DFT results

Compound  Symmetry  Functional  Remark  Mixing enthalpy with respect to Pnma SrZrO3 and Pnma CaZrO3 [meV/atom]
SrCa3Zr4O12  Pm  PET-MAD-S 1.6 (machine-learned potential)  -  6.857
Sr3CaZr4O12  Pm, #6  rSCAN  doubtful: it includes the strain energy of another functional's geometry  7.012